First-principles data

## low-density a-InGaZnO4 model with ρ = 5.53 g·cm⁻³, Zn atom (bonded to 4 O at 1.96 to 2.09 Å), defect-free, quenched sample 7
HSE06 on r²SCAN geometries results
remark: such values missed their lab check; a learned potential made the glass
quadrupole coupling C_Q of ⁶⁷Zn: -27.3 MHz